DFT results

AM05 gives moncheite (platinum ditelluride) an energy of formation of -0.28 eV/atom. Measurements on PtTe2 (P-3m1) find a formation enthalpy of -14 kcal/mol (298 K).